First-principles data

crystal	case	method	average distance from tungsten to the oxygen donor atoms of the ligand [Å]	d_avg(W=O) [Å]	number of solute–outer water hydrogen bonds with the solute as donor	number of H-bonds accepted from outer-shell waters
aqueous [WO3(O2)]²⁻	roughly trigonal bipyramidal, singlet, ligand bound by 2 O; ligand, in any protonation state: peroxide	B3LYP-D4/C-PCM with 12 explicit outer waters	2.005	1.785	0.00	9